* ScIn (P4/mmm), (101) surface: the study of adsorption in BEEF-vdW (on RPBE's structures) BEEF-vdW ensemble spread in ΔE<sub>ads</sub>(COOH) 0.23 eV, BEEF-vdW ensemble standard deviation of E<sub>ads</sub>(COOH) − E<sub>ads</sub>(HCOO) 0.15 eV, BEEF-vdW ensemble spread in ΔE<sub>ads</sub>(HCOO) 0.33 eV